DFT results

the RPA on a reaction (on r²SCAN's orbitals, with some energies from r²SCAN+rVV10) predicts that Nb₃S₄ (niobium sulfide) (space group C2/m) (reaction: anode_Li) (remark: from its rivals) has an average discharge voltage to a 0.05 V cutoff vs. Li metal (RPA) of 1.24 V. the RPA on a reaction (on r²SCAN's orbitals, with some energies from r²SCAN) gives NiMn2S4 (space group Fd-3m) (remark: from its rivals) an average discharge voltage to a 0.05 V cutoff vs. Li metal (RPA) of 1.73 V. the RPA on a reaction (on r²SCAN's orbitals) predicts that zirconium trisulfide (ZrS₃) (space group P2₁/m) has an average discharge voltage to a 0.05 V cutoff vs. Li metal (RPA) of 1.39 V. the RPA on a reaction (on r²SCAN's orbitals, with some energies from r²SCAN) predicts that V₂MoO₈ (vanadium molybdenum oxide) (space group C2/m) (remark: from its rivals) has an average discharge voltage to a 0.05 V cutoff vs. Li metal (RPA) of 1.62 V. the RPA on a reaction (on r²SCAN's orbitals, with some energies from r²SCAN) predicts that Ni₂CrS₄ (nickel chromium sulfide) (space group Imma) (remark: from its rivals) has an average discharge voltage to a 0.05 V cutoff vs. Li metal (RPA) of 1.80 V. the RPA on a reaction (on r²SCAN's orbitals, with some energies from r²SCAN) gives Ta₂NbO₈ (tantalum niobium oxide) (space group P2) (reaction: anode_Li) (remark: from its rivals) an average discharge voltage to a 0.05 V cutoff vs. Li metal (RPA) of 1.16 V.